1. bare Ru(0001), benzoic acid adsorbed, 1.01 nm² cell: r2SCAN+rVV10 closest approach of the molecule's C to any surface Ru atom 2.13 angstrom, closest approach of the molecule's O to any surface Ru atom 2.21 angstrom, maximum C–C bond elongation in the adsorbed molecule relative to the free molecule 4 %, Q_Bader(adsorbate) -0.77 e